Computed values

We ran r2SCAN+rVV10 on a surface W atom (bonded to 10 W, and to S of the adsorbate; level with the adsorbate-free surface's top heavy atom; one of 2 alike) beside reacted SF6 (split into FS (on W) and 5 × F (on W)) on clean W(110) (adsorbate coverage of 0.88 per nm²) (remark: other products may be lower) and found that its d_min(W–W) is 2.66 angstrom, its longest W–W bond length is 3.18 angstrom and its r(W_surf–S_ads) is 2.40 angstrom.